First-principles data

gaseous Co(acac)(C4H6), name: (acetylacetonato)(butadiene)cobalt
functional: B2GP-PLYP-D3(BJ)//ωB97X-D3(BJ)
remark: not checked against measurements; a ground state's spin is unsure
adiabatic ionization energy: 6.27 eV
adiabatic EA: 0.63 eV
negative-ion vertical detachment energy: 1.59 eV

amorphous Ga-Zn-O with Ga:Zn = 2:1, O atom (bonded to 2 Ga and 1 Zn; 3.50 Å from the defect) at an O vacancy (charge +2; the missing O was bonded to 2 Ga and 1 Zn; nearest metals Ga at 1.9 Å, Ga at 2.0 Å, Zn at 2.0 Å, Zn at 3.2 Å and Ga at 3.3 Å)
functional: DFT-r2SCAN
remark: such values missed their lab check; a learned potential made the glass; includes a lasting rearrangement of the glass
¹⁷O C_Q: 4.93 MHz
EFG asymmetry parameter η: 0.71

bare rutile SnO2(110), etch step SOCl2(g) → Cl (on 1 Sn) + SOCl (on 1 O and 1 Sn) (SOCl2 breaking its S-Cl bond), 1.29 nm² cell
functional: r2SCAN+rVV10
remark: sensitive to the slab's thickness
change in zero-point energy from the separated reactants to the product: 0.05 eV

vacuum-separated ZrO2 (-111) slab containing 6 cation layers and constructed from the monoclinic structure (space group P21/c), with 2 H2O taken up on each face, doped with 1 Ge for Zr per 44 Å² cell, dopants in the outermost cation layer
functional: r2SCAN+rVV10
remark: not checked against measurements
layer-resolved mean bond-vector change on doping, cation layer 1 from the dopant side: 0.44 Å
layer-resolved mean bond-vector change on doping, cation layer 2 from the dopant side: 0.12 Å
layer-resolved mean bond-vector change on doping, cation layer 3 from the dopant side: 0.06 Å
layer-resolved mean bond-vector change on doping, cation layer 4 from the dopant side: 0.03 Å
layer-resolved mean bond-vector change on doping, cation layer 5 from the dopant side: 0.02 Å
layer-resolved mean bond-vector change on doping, cation layer 6 from the dopant side: 0.02 Å

single germanium vacancy near the boundary between SiO2 and (110) Si0.75Ge0.25 pseudomorphically strained to silicon, in the Si0.75Ge0.25, 6.8 Å away from interface 1, site bonded to 1 germanium and 3 silicon atoms
functional: HISS
remark: one site in one model; shallow levels aren't counted; a nearby site is lower; a lower state of another sort isn't counted
lowest-energy charge state with the Fermi level at the Si0.75Ge0.25 valence band edge: 0.00 e
equilibrium charge state with EF at the conduction band edge of Si0.75Ge0.25: -2 e

OH-terminated amorphous SiO2 (4.1 OH nm⁻²), surface O atom (bonded to Si, and to Nb of the adsorbate; 0.5 Å below the adsorbate-free surface's top heavy atom) beside the adsorbed product of the step O-H* + O-NbF4* → (O)2NbF3* + HF (earlier: NbF5 monomer binds at O-H and loses F as HF), adsorbed at an areal density of 0.69/nm²
functional: HSE06 ΔSCF on r2SCAN+rVV10 geometries
remark: its lab check passed, but had no case like this; one small patch, and a learned potential made the glass; the surface is metastable, as it has a lower form; the product may have lower forms
O 1s BE (vs. E_vac of the adsorbate-free surface, one-point calibration to experiment): 537.52 eV
ΔBE(O 1s) vs. the substrate peak: -0.64 eV

one nitrogen atom introduced into the amorphous Ir45Ta55 structure, average over simulation cells
functional: DFT-r2SCAN
remark: not checked against measurements; a learned potential made the glass
zero-point vibrational energy correction to the dissolution energy at the most favourable site, with respect to N2 gas: 0.02 eV
zero-point vibrational correction to EP from N2 gas: -0.01 eV
zero-point correction to the activation energy of diffusion: -0.03 eV

Be-doped InAlP2 (P-4m2, 6.25% of In sites substituted, 6.8×10²⁰ cm⁻³), ordered alloy, neutral dopants in a periodic supercell, undoped r2SCAN lattice parameters, without SOC
functional: HSE06 on r2SCAN geometries
remark: not checked against measurements
VBM position above EF: 0.220 eV
Fermi level position below the conduction band minimum: 2.469 eV

amorphous InGaZnO4 of low density (4.75 g/cm³), O atom (bonded to 2 In and 2 Zn; 2.48 Å from the defect) at an O vacancy holding two H (charge 0; as two H on metals; the missing O was bonded to 1 In and 3 Zn; nearest metals Zn at 1.8 Å, In at 1.9 Å, Zn at 2.0 Å, Zn at 3.2 Å and Zn at 3.2 Å)
functional: LAK on r2SCAN geometries
remark: such values missed their lab check; a learned potential made the glass; includes a lasting rearrangement of the glass
¹⁷O C_Q: -2.16 MHz

initially clean rutile GeO2(110) with 3.7 adsorbed HF molecules per nm², removal of one surface atom as GeF4(g), periodic surface cell, 1.07 nm² in area
functional: HSE06//r2SCAN+rVV10
remark: not checked against measurements; an upper bound; sensitive to the slab's thickness
E_rem, lowest value among the sites found, any ligands sourced from the surface: 5.01 eV

single Ta adatom at an A step (with a square microfacet) of Os(0001)
functional: transition-state theory on r2SCAN+rVV10
remark: this method missed its lab check on barriers
adatom jump rate per path on the terrace at 25 °C: 140 s⁻¹
adatom jump rate per path on the terrace at 100 °C: 16000 s⁻¹
adatom jump rate per path on the terrace at 250 °C: 3.4e+06 s⁻¹
adatom jump rate per path on the terrace at 400 °C: 6.8e+07 s⁻¹

the aqueous reaction S(O)2(OH)(OOH) + SiH(OH)(SiH3)2 → H2SO4 + Si(OH)2(SiH3)2, undissociated molecules at 1 mol/L in pure water, no explicit solvent
functional: PBE0-D3(BJ)/SMD//B3LYP-D4
remark: checked against only a few measurements
Gibbs free energy of reaction at 25 °C: -445.1 kJ mol⁻¹

amorphous In-Zn-O with In:Zn = 1:3, O atom (bonded to 4 Zn; to 3 Zn without the defect; 3.25 Å from the defect) at an O vacancy holding two H (charge +2; as one H on metal and a hydroxyl; the missing O was bonded to 4 Zn; nearest metals Zn at 1.9 Å, Zn at 1.9 Å, Zn at 2.1 Å, Zn at 3.2 Å and Zn at 3.4 Å)
functional: HSE06 on r2SCAN geometries
remark: such values missed their lab check; a learned potential made the glass
¹⁷O C_Q: -2.09 MHz

V3Si (Pm-3n), randomly placed V vacancies, 6.2 per 100 lattice sites, or 8% of the V sites, begun with parallel moments, atoms at rest, averaged over directions, two spin channels in parallel
functional: r2SCAN + Kubo-Greenwood on PBEsol geometries
remark: spin mixing could raise it; some moments ended antiparallel, which may not be the lowest order; this functional tends to overestimate metals' moments
ρ0: 116 uOhm cm
residual electrical resistivity normalized by defect concentration: 19 μΩ cm per % of sites

Cp adsorbed on Ir(211) precovered with 5.5 O per nm², 1.09 nm² cell
functional: rev-vdW-DF2
q_ads (Bader): 0.11 e
work function shift upon adsorption: -0.97 eV
ω_max of the adsorbate (harmonic): 3125 cm^-1

Ga7AlAs8 (F-43m), interstitial Zn, alloy with an ordered atomic arrangement
functional: DD-RSH-CAM
Zn–As nearest-neighbour bond length for charge +2: 2.51 Å
Zn–Ga nearest-neighbour bond length for charge +1: 2.60 Å
Zn–Al nearest-neighbour bond length for charge 0: 2.57 Å

diamond (C), C-C pair (C_i–C_i), charge -1, C1 symmetry, local vibrational mode: the 8th highest of 9 found about its light atoms, mostly of atoms other than the defect's C and C
functional: DFT-r2SCAN
ν_harm: 1406 cm^-1
harmonic frequency with both ¹²C atoms of the defect replaced by ¹³C: 1400 cm^-1

β-Ga2O3 (C2/m), P on O's site, on the O site with 4 Ga neighbours at a mean 2.01 Å, net spin 0 μB at charge +5 and 1 μB at charge +4
functional: HISS
remark: it has rearranged away from the named sites; the same atoms are lower as another defect; one charge is never the lowest (negative U); an unsure charge correction; from an extrapolated curve; such values missed their lab check
reorganization energy in charge state +4, from the optimized geometry of charge state +5: 1.93 eV
Huang–Rhys factor in charge state +4, starting from the geometry of charge state +5: 47

amorphous HfO2 with 6.7 OH per nm², then modified (OH replaced by Br: 6.7 per nm²), recoil ejection of HfBr3 from the surface, kick along the outward normal to the group HfBr3 as a whole with ligands that it shared with its neighbours, which has 2 Hf-O and 1 Br-Hf bonds to the surface and whose Hf lies 2.07 Å below the highest atom, 1.19 nm² cell at 0 K
functional: RPBE on r2SCAN geometries
remark: not checked against measurements; a learned potential made the glass
frozen-fragment dissociation energy for loss of neutral HfBr3: 6.94 eV

[WO(C6H4O2)(OH)(H2O)2] dissolved in water, distorted octahedral, doublet, ligand bound by 2 phenolic O; ligand, in any protonation state: catecholate
functional: ωB97M-V/SMD//B3LYP-D4 with no outer waters
atomic spin population of tungsten: 0.97

Ir(C2H4)2Cp adsorbed on Si-terminated IrSi(011) (axes b < a < c)
functional: detailed balance with unit sticking on optB88-vdW//rev-vdW-DF2
remark: the same calculation in rev-vdW-DF2 missed its lab check on binding energies
log10 of the rate constant for desorption in s⁻¹ at 200 °C: 2.4
log10 of the rate constant for desorption in s⁻¹ at 300 °C: 5.5
log10 of the rate constant for desorption in s⁻¹ at 400 °C: 7.5

anatase TiO2 (I41/amd), Cr on Ti's site, net spin 1 μB at charge +3 and 2 μB at charge +2
functional: DFT-r2SCAN
remark: the same atoms are lower as another defect; the spin is unsure; a lower electronic state was found; the carrier changes its orbital on the way; such barriers missed their lab check, and real ones can be far lower
nonradiative electron capture barrier in the Marcus approximation, charge state +3 before capture: 0.41 eV

Pca2₁ HfO2:N (3.12% anion-site substitution, 1.56% of O sites vacant for charge compensation), (111) film, +2% biaxial, Hf32O61N2 cell, uniform switching via Pbcm (O across cation planes)
functional: DFT-PBEsol
remark: the same calculation in r2SCAN+rVV10 missed its lab check; real films switch at far lower fields
forward-switching intrinsic Ec, from the steepest gradient of the energy–polarization path: 21.6 MV/cm
Ec,int from the path's maximum slope, backward direction: 18.1 MV/cm

amorphous Ga-Zn-O with Ga:Zn = 1:2, Ga atom (bonded to 4 O at 1.81 to 1.98 Å), non-defective cell, melt-quench realization 7
functional: r2SCAN with semicore states
remark: such values missed their lab check; a learned potential made the glass
nuclear quadrupole coupling constant C_Q of ⁷¹Ga: 25.1 MHz